According to r²SCAN, CoSF (P2/m, No. 10) has a heat of formation of -1.22 eV/atom.